Computed values

Compound  Symmetry  Theory  CIELAB lightness L*  a*  CIELAB yellow-blue coordinate b*  CIELAB chroma C*
TiRuIr$_2$  P4/mmm  DFT-r2SCAN  82  0.00  -6  6
shandite Co$_3$In$_2$S$_2$  -  DFT-r2SCAN  73  2  5  5
Fe3B  Cmcm  DFT-r2SCAN  79  0.00  3  3
Ta$_2$Nb$_3$B$_6$  Cmmm  DFT-r2SCAN  77  1  5  5
Heusler YbAu$_2$In  -  DFT-r2SCAN  93  -2  7  7
Mg$_5$Pd$_2$Pt  Pbam  DFT-r2SCAN  86  0.00  8  8
Sc$_2$Pd$_5$Ge  Pbam  DFT-r2SCAN  77  -1  0.00  1
RuO2  Pbcn  DFT-r2SCAN  65  16  14  22
Ca$_2$Ir$_2$Al  Immm  DFT-r2SCAN  74  0.00  7  7
Zn$_2$InGa$_3$  C2/m  DFT-r2SCAN  91  0.00  1  1
Sr3Pd4Sn4  C2/m  DFT-r2SCAN  78  2  8  8
Ca$_2$Rh$_4$PdAs$_3$  P$\bar{4}$m2  DFT-r2SCAN  77  2  3  4
Ti$_6$Ge$_2$Si  P$\bar{6}$2m  DFT-r2SCAN  73  8  2  9
Hf$_3$Zr$_2$Ni$_2$  C2/m  DFT-r2SCAN  79  2  1  2
YMg$_5$Rh$_6$  Cmmm  DFT-r2SCAN  80  0.00  5  5
SrScAl$_4$  F$\bar{4}$3m  DFT-r2SCAN  83  -2  3  3